Mg2Ga2O5 (space group P6_3/mmc, #194) was studied in DFT-PBEsol, where its atomic volume equals 11.0 Å³/atom.

HfNbCoSi2 (space group C2/m, #12) was studied in PET-OMat-S (machine-learned potential), where its Hill shear modulus equals 95.41 GPa, its E_VRH equals 243.5 GPa, its Hill-averaged Poisson ratio equals 0.276, its longitudinal sound speed in the polycrystalline material equals 5.990 km s⁻¹, its polycrystalline transverse sound velocity equals 3.333 km s⁻¹ and its ΘD (elastic) equals 448.6 K.